DFT results

At the r2SCAN+U shifted to the HSE06 gap level, rhombohedral Cs2CeCo2O6 [R-3m, no. 166] shows a refractive index at long wavelengths of 1.98, an electronic permittivity of 3.92, a refractive index at 589 nm of 2.07, a birefringence at long wavelengths of 0.266, a birefringence at 589 nm of 0.331 and a Abbe number of 13.

At the DFT (r2SCAN) level, KLa(NH$_2$)$_4$ [C2/c, no. 15] shows a mean Bader basin volume (K) of 21.4 Å³, a mean Bader basin volume (La) of 20.5 Å³, a mean Bader basin volume (N) of 20.6 Å³ and a mean Bader basin volume (H) of 5.6 Å³.